First-principles data

* TiRuP in P-62m: r2SCAN (remark: not checked against measurements; the lattice has imaginary phonons at 295 K in one or more functionals) open-sheet share of the Fermi surface area 93 %, closed electron pockets, proportion of FS area 5 %, S<sub>h</sub>,closed/S<sub>FS</sub> (area ratio, closed hole pockets to total Fermi surface) 1 %